Computed values

orthorhombic HfTi2VO8 (#47), +1.8% shear strain between [010] and [001] by GGA-PBE → mean NN distance 1.971 Å, minimum first-shell coordination distance d_min of Ti 1.943 Å, maximum first-shell bond length around titanium 2.052 Å
hexagonal VReS4 (#187), on the lattice of MoReS4 by rev-vdW-DF2 → mean NN distance 2.377 Å, ⟨dNN⟩ (V site, 6-fold coordination) 2.352 Å
trigonal Al2NP (#156), on the lattice of Ga2NP by GGA-PBE → mean NN distance 2.069 Å, average distance from the Al site to its first coordination shell 2.140 Å
WVS4 (P-6m2), on the lattice of WMoS4 by PBE+D3(BJ) → mean NN distance 2.377 Å, ⟨dNN⟩ (V site, 6-fold coordination) 2.347 Å
Y3Ni13B2 (P6/mmm), +1.5% biaxial strain in the (0001) plane, other dimensions held by GGA-PBEsol → mean NN distance 2.317 Å, minimum first-shell coordination distance d_min of B 2.027 Å, maximum first-shell bond length around boron 2.027 Å
SnPt2Sb2Te6 (R3m), -3% biaxial strain in the (0001) plane, other dimensions held by rev-vdW-DF2 → mean NN distance 2.886 Å, minimum first-shell coordination distance d_min of Te 2.667 Å, maximum first-shell bond length around tellurium 3.175 Å
Ru2IrAg (Pmm2), +1% biaxial strain in the (001) plane, other dimensions held by GGA-PBEsol → mean NN distance 2.646 Å, minimum first-shell coordination distance d_min of Ru 2.586 Å, maximum first-shell bond length around ruthenium 3.001 Å
monoclinic ordered Mg0.25Cd0.5Zn0.25O (#6), +3.6% biaxial strain in the (001) plane, other dimensions held by GGA-PBEsol → mean NN distance 2.060 Å, minimum first-shell coordination distance d_min of O 1.992 Å, maximum first-shell bond length around oxygen 2.255 Å